DFT results

| formula | symmetry | system | theory | remark | result |
|---|---|---|---|---|---|
| Zr3Nb2Sn3 | P63/mcm | In substituting for Sn, 1 in 12 | HSE06 | - | ΔE$_{sub}$ 0.63 eV |
| TaSnPtS6 | Cm | sheet, 1 layer | rVV10 | - | ΔE$_f$ -0.56 eV per atom |
| LaPd$_2$GeSb | P4/nmm | (110) surface, 8.9 Å thick film | PBEsol | - | electronic DOS in a window of about ±0.2 eV centered on the Fermi energy 0.596 states/eV per atom |
| Mg$_4$VO$_5$ | I4/m | (001) surface, 4.2 Å thick film | r2SCAN | not the ground state | EA 1.65 eV |